1. sinoite (disilicon dinitride oxide), H_N center: r2SCAN meta-GGA distance from the H atom to its nearest neighbour, Si (charge +2) 1.66 Å, displacement of the H atom from the lattice site (charge +2) 0.35 Å, distance from the H atom to its nearest neighbour, Si (charge 0) 1.45 Å, displacement of the H atom from the lattice site (charge 0) 1.12 Å, distance from the H atom to its nearest neighbour, Si (charge -2) 1.82 Å, displacement of the H atom from the lattice site (charge -2) 1.31 Å
2. monoclinic (P21/c) HfO2 with Ca on 3.12% of the cation sites and compensating vacancies on 1.56% of the O sites, clamped to the polar phase's (111) plane at -2% biaxial strain, in its own lowest orientation, one quasi-random Hf31CaO63 cell: DFT-LDA (remark: not checked against measurements; the monoclinic phase is strongly distorted) energy relative to the polar Pca21 film 24.7 meV per formula unit
3. rock-salt magnesia, V_Mg-V_O associate, charge -1, spin 1/2, about C4v symmetry, nucleus: Mg with 5 O at 2.04 to 2.09 Å, with the most spin: PBEsol on HSE06 geometries (remark: the isotropic part lacks core polarization) isotropic ²⁵Mg hyperfine coupling a -23.2 MHz, axial ²⁵Mg hyperfine coupling b (A∥ = a + 2b) -1.91 MHz
4. CH2CH* → CH2* + CH* on Ru(10-11): RPBE//rev-vdW-DF2 activation barrier from the adsorbed reactant 0.81 eV
5. Ga2O3 in the amorphous state, Ga atom (bonded to 4 O and 1 H; to 4 O without the defect; 1.96 Å from the defect) at interstitial H (charge -1; as H on metal; nearest metals Ga at 1.6 Å, Ga at 2.0 Å, Ga at 2.7 Å, Ga at 2.8 Å and Ga at 3.2 Å): r2SCAN meta-GGA (remark: such values missed their lab check; a learned potential made the glass; usually not the lowest form at this charge; the sign means little, as η is near 1) quadrupole coupling C_Q of ⁷¹Ga 14.3 MHz, field-gradient asymmetry η 1
6. gas-phase reaction MoO(NMe2)4 → MoO(NMe2)3 + NMe2: ωB97M-V//PBE0-D3(BJ) (remark: not checked against measurements; unsure, as CCSD(T) disagrees) bond dissociation enthalpy at 298 K 119.3 kJ/mol, Gibbs energy of reaction at 298 K and 1 bar 59 kJ/mol, Gibbs energy of reaction at 500 K and 1 bar 18 kJ/mol, Gibbs energy of reaction at 700 K and 1 bar -21 kJ/mol
7. water molecule taken up intact or as two OH groups by an amorphous oxide of indium, gallium and zinc in the atomic ratio 2:3:1, at a site beside a void where it rests at charge 0 as two hydroxyls, with O bonded to Ga at 1.92 Å, In at 2.26 Å, and O bonded to Ga at 1.85 Å, In at 2.28 Å, Fermi level at the conduction band minimum, against water vapour: r2SCAN meta-GGA (remark: a learned potential made the glass; not checked against measurements, and a related check on crystals missed; without dispersion; one site in one model) formation energy (charge 0) -1.41 eV
8. Sn-O bond breaking by F⁻(aq) in SnO2 modeled as a Sn(OH)3-OSn(OH)3 cluster, 1 further explicit water, etchant at 1 mol/L, a path on which the metal first binds the new group: PBE0-D3(BJ)/SMD//B3LYP-D4 (remark: this method missed its lab check; the metal has fewer neighbors than in many solids, so may react far more easily than its film; the metal may hold too few waters; with so few waters the separated reactants lie too high, so the etchant seems too reactive; ωB97M-V's barriers on metals are below measured ones; forms with a further bridge, which can be much lower, were left out) Gibbs energy barrier at 25 °C (largest rise from the reactants or any minimum reached first) 61.3 kJ/mol, log10 of the Eyring rate per bond in s⁻¹ (25 °C, 1 mol/L of etchant) 2.0
9. hydrogen-terminated silicon (110) with one Si-H bond per top-layer atom, etch step (*Si)(*SiH)SiF2 + H2O(g) → (*SiH)SiF2(OH) + *SiH (H2O breaking the Si-Si back bond; once the site has reacted with 1 HF), in-plane cell area of 1.25 nm²: r2SCAN+rVV10 length of the new Si-O bond in the product 1.62 Å, length of the new Si-H bond in the product 1.49 Å
10. amorphous SiO2 with 4.1 OH per nm², reaction O-H* + MoO2Cl2 → O-MoO2Cl* + HCl at a full inhibitor layer of butyl(dimethylamino)dimethylsilane (bound by SiMe2(nBu)(NMe2) + H* → SiC6H15* + C2H7N; 2.1 per nm²), less one molecule per cell,, 1.45 nm² cell: r2SCAN+rVV10 (remark: one patch of a glass that a learned potential made; the slab has a lower form) Bader charge of the reacting O atom at the transition state -1.42 e, Bader charge of the reacting H atom at the transition state 0.49 e, Bader charge of the reacting Mo atom at the transition state 2.56 e, Bader charge of the reacting Cl atom at the transition state -0.50 e
11. amorphous multicomponent oxide with In, Ga and Zn cations in a mole ratio of 5:1:3, In atom (neighbours O at 2.11, 2.14, 2.15, 2.17 and 2.18 Å; nearest metal Ga at 3.17 Å; 2.36 Å from the defect) at an O vacancy (charge +2; the missing O was bonded to 4 In; nearest metals In at 2.1 Å, In at 2.4 Å, In at 2.5 Å, In at 2.6 Å and Zn at 3.7 Å): r2SCAN meta-GGA (remark: such values missed their lab check, which had only other elements; a learned potential made the glass) quadrupole coupling C_Q of ¹¹⁵In -124 MHz, field-gradient asymmetry η 0.59
12. [Cu(C2H3N3)(H2O)2]⁺ = [Cu(C2H3N3)(OH)] + H2O + H⁺ (aqueous), ligand, in any protonation state: 1,2,4-triazole: r2SCAN-D4/SMD//B3LYP-D4 with no outer waters and a literature proton hydration energy (remark: the same calculation in ωB97M-V/SMD missed its lab check; the method's mean absolute error on like measurements is 4.0 log units) pKa at 25 °C 6.0
13. the reaction AlBrI* → AlI* + Br* on Al/Sc-terminated Al3Sc(111): harmonic transition-state theory on rev-vdW-DF2 (remark: this method missed its lab check on barriers) log10 of the forward rate constant in s⁻¹ (200 °C) 10.8, log10 of the forward rate constant in s⁻¹ (300 °C) 11.1, log10 of the forward rate constant in s⁻¹ (400 °C) 11.3, log10 of the backward rate constant in s⁻¹ (300 °C, per site at unit coverages) 10.1
14. amorphous Hf2Si2O5N2, reaction Hf-N + HF → Hf-F + H-N of one molecule with one Hf-N bond, at one 2 Å bond picked as typical, with the attacked Hf bonded to 5 O and 1 N, and the leaving N to 2 Si and 1 Hf at angles of 100° and 139° to the bond: r2SCAN+rVV10 (remark: this method missed its lab check on reaction energies; a learned potential made the glass; other bonds change too; the search is unsure in glasses with a metal; the molecule splits at another bond first; the attacked bond doesn't fully break) reaction energy (from the free gas and the empty glass, negative if favourable) -0.68 eV
15. Zr–Ag pair (neutral atoms, isolated), lowest state found, referenced to the free atoms: scalar-relativistic ωB97M-V (remark: not checked against measurements) interaction energy (0.3 Å apart) 11074.5 eV, interaction energy (0.35 Å apart) 7591.2 eV, interaction energy (0.4 Å apart) 5297.7 eV, interaction energy (0.45 Å apart) 3737.3 eV, interaction energy (0.5 Å apart) 2724.3 eV, interaction energy (0.6 Å apart) 1558.3 eV
16. HfO2(-111) (monoclinic, hydroxylated, terminal OH 2.3/nm², bridging OH 2.3/nm²), band of the Hf-O stretch of OH bonded to Hf and Zn (mixed with the skeletal bend at Zn bonded to C and two O; one mode per cell) at the reacting site after the step O-H* + ZnEt2 → O-ZnEt* + C2H6, simulation cell of 1.3 nm²: rev-vdW-DF2 (remark: such values missed their lab check in r2SCAN+rVV10; the product may have lower forms) harmonic wavenumber 460 cm-1
17. amorphous Ta2O5 with 4.7 OH per 100 Å² of surface, reaction Ru(PhEt)(Et-chd) → Ru(PhEt)* + Et-chd (Ru(PhEt)(Et-chd) = (1-ethyl-1,4-cyclohexadiene)(ethylbenzene)ruthenium), supercell area of 1.27 nm²: r2SCAN+rVV10 (remark: not checked against measurements; one patch of a glass that a learned potential made; the slab has a lower form) reaction energy (from the separated reactants to the adsorbed products) 0.28 eV, reaction energy (from the separated reactants to the separated products) 0.76 eV, desorption energy of the gaseous product 0.48 eV
18. copper [#225], C interstitial at the (111) intrinsic stacking fault: PBEsol on r2SCAN geometries (remark: not checked against measurements) segregation energy (on the lowest site in the fault, negative if bound) -0.206 eV
19. gas-phase reaction BBr3(py) → BBr3 + pyridine, py: pyridine: a collision-limit estimate on CCSD(T)//PBE0-D3(BJ) (remark: not checked against measurements) log10 of an upper bound on the high-pressure rate constant in s⁻¹ (200 °C) 4.9, log10 of an upper bound on the high-pressure rate constant in s⁻¹ (300 °C) 7.3, log10 of an upper bound on the high-pressure rate constant in s⁻¹ (400 °C) 9.0
20. heterobilayer with GaS on top of polar CuInP2S6, √3×√3/1×1 supercell, twist angle 30°, polar layer strained to match, its polarization pointing toward GaS, which is on its Cu side: r2SCAN+rVV10 (remark: not checked against measurements) valence band maximum relative to the vacuum above (at Γ in the supercell's folded zone) -6.075 eV, share of the valence band maximum on layer 1 from the bottom 100 %, share of the valence band maximum on layer 2 from the bottom 0.00 %, conduction band minimum relative to the vacuum above (at Γ in the supercell's folded zone) -4.086 eV, share of the conduction band minimum on layer 1 from the bottom 94 %, share of the conduction band minimum on layer 2 from the bottom 6 %
21. InGaZnO4 in the amorphous state, O atom (bonded to 1 In and 3 Ga; 2.81 Å from the defect) at an O vacancy (charge 0; the missing O was bonded to 1 In, 1 Ga and 1 Zn; nearest metals Ga at 1.8 Å, In at 2.1 Å, Zn at 2.4 Å, Ga at 2.8 Å and Ga at 3.2 Å): HSE06 on r2SCAN geometries (remark: such values missed their lab check; a learned potential made the glass; it may ionize in a larger cell) quadrupole coupling C_Q of ¹⁷O 2.87 MHz
22. K–Ir pair (neutral atoms, isolated), lowest-energy state found, ratio of the interatomic potential to the unscreened nuclear repulsion: scalar-relativistic r2SCAN (remark: not checked against measurements) screening function (0.3 Å apart) 0.120, screening function (0.35 Å apart) 0.0935, screening function (0.4 Å apart) 0.0737, screening function (0.45 Å apart) 0.0584, screening function (0.5 Å apart) 0.0468, screening function (0.6 Å apart) 0.0312
23. interstitial H in amorphous In-Zn-O with an In/Zn atomic ratio of 2/1, 168-atom cell, configuration 2, Fermi energy at the conduction band edge, ½H2 reference: HSE06 (relaxed in HSE06) (remark: a learned potential made the glass; not checked against measurements) formation energy at the most stable site (charge +1) -1.54 eV, formation energy at the most stable site (charge -1, counting only the hydride at -1) 0.94 eV
24. β-Si3N4(0001) with 6.0 NH2 and 6.0 NH per nm², band of the antisymmetric N-H stretch of hydrogen-bonded NH2 bonded to Si (the higher in wavenumber of 2 such; one mode per cell) at the reacting site after the step N-MoF5* + NH3 → N-MoF4(NH2)* + HF (earlier: MoF6 binds at N-H and loses F as HF; one surface proton had also moved), 1.5 nm² cell: DFT (PBEsol) (remark: the product may have lower forms) mean length of the stretching bonds 1.018 Å